r2SCAN+rVV10 run on monoclinic C16H13ClOS in Cc, no. 9 finished: elastic stiffness constant C46 = 0.3 GPa